DFT results

[LDA] Cu3Au-type Ni3Pt, (1 1 1) surface plane, 4.2 Å film (remark: doubtful: it includes the strain energy of another functional's geometry): surface energy = 2.57 J/m2
[PBEsol] GeSiN2O in P21, (0 0 1) surface plane, 14.4 Å film: surface energy = 1.58 J/m2
[PBEsol] TaScO4 in C2/m, (0 0 1) surface plane, 13.0 Å film: surface energy = 0.72 J/m2
[PBEsol] rock-salt LuSe, (1 1 0) surface plane, 7.8 Å film: surface energy = 0.95 J/m2
[LDA] HfTaB2 in P4/mmm, (110) surface, 7.0 Å film (remark: doubtful: it includes the strain energy of another functional's geometry): surface energy = 2.74 J/m2
[PET-OMAD-S (machine-learned potential)] Hf2AgN3 in R-3m, (11-20) surface plane, 4.9 Å film: surface energy = 2.20 J/m2
[LDA] HgCd2S2Se in Cm, (0 1 0) surface plane, 8.3 Å film: surface energy = 0.42 J/m2
[PBE] ordered Sc0.5In0.5N in C2/m, (1 0 0) surface plane, 6.9 Å film (remark: doubtful: it includes the strain energy of another functional's geometry): surface energy = 0.80 J/m2
[PBE] TiO2-II in Pbcn, (001) surface, 9.9 Å film: surface energy = 0.95 J/m2; vs measured: TiO2 (rutile, P42/mnm): mean surface energy = 2.2 J/m² (anhydrous surface)
[PBE] CoMoSi in F-43m, (1 1 0) surface plane, 7.8 Å film: surface energy = 1.84 J/m2
[PBEsol] B1 BiY, (0 0 1) surface plane, 9.4 Å film: surface energy = 0.59 J/m2
[revPBE] InScYN3 in P3m1, (11-20) surface plane, 10.1 Å film (remark: doubtful: it includes the strain energy of another functional's geometry): surface energy = 1.84 J/m2
[MACE-MPA-0 (machine-learned potential)] FeCo in R-3m, (11-20) surface plane, 5.0 Å film: surface energy = 2.27 J/m2
[PBE+D3] tetragonal SiS2 in I-42d, (110) surface, 12.0 Å film (remark: doubtful: it includes the strain energy of another functional's geometry): surface energy = 0.73 J/m2
[PBE] InAgY in I4mm, (1 1 0) surface plane, 4.9 Å film: surface energy = 0.70 J/m2
[PBEsol] IrHfSi2 in Pmn21, (1 0 0) surface plane, 12.1 Å film (remark: doubtful: it includes the strain energy of another functional's geometry): surface energy = 1.71 J/m2
[LDA] stishovite (SiO2), (1 1 0) surface plane, 5.9 Å film: surface energy = 1.37 J/m2; vs measured: SiO2 (amorphous): mean surface energy = 0.27 J/m² (surface enthalpy)
[PET-MAD-S 1.6 (machine-learned potential)] TiMo2RuN2 in Imm2, (100) surface, 6.3 Å film: surface energy = 1.98 J/m2
[LDA] Co2VTiSi2 in P21/m, (0 1 0) surface plane, 3.6 Å film: surface energy = 2.80 J/m2
[r2SCAN+D3(BJ)-ATM] AlAsN2O in Cc, (0 1 0) surface plane, 5.8 Å film (remark: doubtful: it includes the strain energy of another functional's geometry): surface energy = 1.73 J/m2
[PBE] monoclinic Ga2O3, (1 0 0) surface plane, 6.0 Å film (remark: doubtful: it includes the strain energy of another functional's geometry): surface energy = 0.40 J/m2
[PW91] clinocervantite (SbO2), (0 0 1) surface plane, 11.8 Å film (remark: doubtful: it includes the strain energy of another functional's geometry): surface energy = 1.27 J/m2
[PET-OMAD-S (machine-learned potential)] C40 NbSi2 in P6422, (0001) surface plane, 13.1 Å film: surface energy = 2.13 J/m2
[rSCAN] SnNaSb in P63mc, (10-10) surface plane, 3.7 Å film: surface energy = 0.39 J/m2
[PBEsol] LuF3 in P-3c1, (0001) surface, 10.3 Å film: surface energy = 0.50 J/m2
[PET-OMAD-S (machine-learned potential)] ordered Hf0.5Zr0.5C in P4/nmm, (1 0 0) surface plane, 4.9 Å film: surface energy = 3.71 J/m2
[PBEsol] GdScO3 in Pnma, (001) surface, 10.9 Å film: surface energy = 1.40 J/m2
[PET-OMAD-S (machine-learned potential)] SnTe2 in Pa-3, (0 0 1) surface plane, 14.9 Å film: surface energy = 0.09 J/m2
[PBE] Na2KSbS4 in I-42m, (0 0 1) surface plane, 3.9 Å film (remark: doubtful: it includes the strain energy of another functional's geometry): surface energy = 0.20 J/m2
[PBEsol] Sn2InPd in P-3m1, (11-20) surface plane, 4.5 Å film: surface energy = 0.74 J/m2
[PBE] TiTaNbC3 in Imm2, (010) surface, 8.8 Å film (remark: doubtful: it includes the strain energy of another functional's geometry): surface energy = 1.40 J/m2
[PBE] RhGe in Pnma, (0 0 1) surface plane, 9.7 Å film: surface energy = 1.47 J/m2